r²SCAN gives the Os_Fe defect in HfCrFeAl (space group F-43m) (1-in-8 replacement) (remark: doubtful) a substitutional energy of -1.14 eV.
rVV10 predicts that the Al_Ge defect (site 2 of 3) in Ge3Sb2SeTe5 (space group P1) (1-in-9 replacement) has a substitutional energy of -0.17 eV.
HSE predicts that Sn substituting for Tl (site 2 of 2) in CoTl2GeO6 (space group R3) (1 in 8) (remark: doubtful: it includes the strain energy of another functional's geometry) has a substitutional energy of -2.13 eV.
r²SCAN predicts that the Ni_Cu defect in copper zinc silicon selenide (Cu2ZnSiSe4) (space group Pmn21) (1-in-8 replacement) has a substitutional energy of 0.51 eV.
GGA-PBEsol predicts that Br substituting for Se (site 1 of 3) in Cr7Se8 (space group C2/m) (1 in 16) has a substitutional energy of 0.50 eV.
BEEF-vdW gives N substituting for O (site 5 of 5) in Ba2NiTe4O10Cl2 (space group P-1) (1 in 20) (remark: doubtful: it includes the strain energy of another functional's geometry) a substitutional energy of 4.37 eV.
AM05 predicts that Sb substituting for S in Hg2ZnSTe2 (space group I-4m2) (1 in 5) (remark: doubtful: it includes the strain energy of another functional's geometry) has a substitutional energy of 0.82 eV.
HSE gives the Pb_Al defect in AgAlGeO4 (space group I-4) (1-in-5 replacement) (remark: doubtful: it includes the strain energy of another functional's geometry) a substitutional energy of 6.95 eV.
DFT-LDA gives the Br_S defect in 1T-tin disulfide (1-in-18 replacement) (remark: doubtful: it includes the strain energy of another functional's geometry) a substitutional energy of -0.15 eV.
PET-OMat-S (machine-learned potential) gives Al substituting for Zr in Zr2Si (space group I4/mcm) (1 in 16) a substitutional energy of 1.05 eV.
GGA-PBEsol predicts that the Co_V defect (site 1 of 3) in TiV3O6 (space group R3m) (1-in-9 replacement) (remark: doubtful) has a substitutional energy of 3.20 eV.
r²SCAN gives the Te_As defect (site 1 of 2) in ordered Ga0.5Al0.5P0.25As0.75 (space group Fmm2) (1-in-12 replacement) a substitutional energy of 1.34 eV.
r²SCAN predicts that the La_Ba defect (site 2 of 2) in 9R-barium ruthenate (space group R-3m) (1-in-6 replacement) has a substitutional energy of -1.17 eV.
r²SCAN predicts that the Pb_In defect in a sheet of ordered In0.5Ga0.5Te (1-in-9 replacement) has a substitutional energy of 1.21 eV.
GGA-PBEsol gives Pt substituting for Nb (11-fold site) in Nb5Si3 (space group Fmmm) (1 in 20) (remark: doubtful) a substitutional energy of 1.12 eV.
r²SCAN gives the Sb_Nb defect (site 1 of 3) in ordered Ta2.5Nb1.5CN (space group P3m1) (1-in-12 replacement) a substitutional energy of 4.46 eV.
PET-OMAD-S (machine-learned potential) predicts that the Ge_Pb defect (site 4 of 4) in ordered Pb2SnS1.5Se1.5 (space group P1) (1-in-8 replacement) has a substitutional energy of 0.70 eV.
PET-OMAD-S (machine-learned potential) gives the B_N defect (3-fold site) in h-ditungsten trinitride (1-in-24 replacement) (remark: doubtful: it includes the strain energy of another functional's geometry) a substitutional energy of -3.79 eV.
DFT-LDA gives the Bi_Ge defect in thortveitite-type indium germanate (space group C2/m) (1-in-6 replacement) (remark: doubtful: it includes the strain energy of another functional's geometry) a substitutional energy of 3.63 eV.
PET-OMAD-S (machine-learned potential) gives the Cs_Rb defect in RbTlIn2Cl4 (space group P2/m) (1-in-4 replacement) a substitutional energy of -0.05 eV.
HSE gives the Si_As defect (site 6 of 6) in Al7PAs6 (space group Cm) (1-in-18 replacement) a substitutional energy of 2.79 eV.
r²SCAN+SOC gives Cu substituting for Rh in VRh2Ga (space group P4/mmm) (1 in 16) a substitutional energy of 1.19 eV.
optB88-vdW predicts that the Ga_B defect (site 3 of 3) in AlB6N7 (space group C2) (1-in-24 replacement) (remark: doubtful: it includes the strain energy of another functional's geometry) has a substitutional energy of 3.37 eV.
r²SCAN+SOC gives the Cd_Mg defect in SrMg4Y3 (space group P4/mmm) (1-in-16 replacement) (remark: doubtful: it includes the strain energy of another functional's geometry) a substitutional energy of -0.61 eV.